bare W(110), adsorbed product of the step SiH2* → SiH* + H* (earlier: SiH4 dissociates at its bond to H, then the fragment gives H to the face), coverage 0.88 per nm²
functional: r2SCAN on r2SCAN+rVV10 geometries
remark: the product may have lower forms
work function with the adsorbate: 4.86 eV

normal Al-O bond near the interface of a-Al2O3 on beta-Ga2O3(-201), 1.1 Å into the amorphous Al2O3 from interface 2, total charge 0, reaction: Al-O + H2 → Al-H + H-O
functional: HISS + transition-state theory with a kT/h prefactor
remark: one path at one site in one model; not checked against measurements
log10 of the zero-point-corrected forward rate per second (at 125 °C): -2.0
log10 of the zero-point-corrected forward rate per second (at 400 °C): 4.3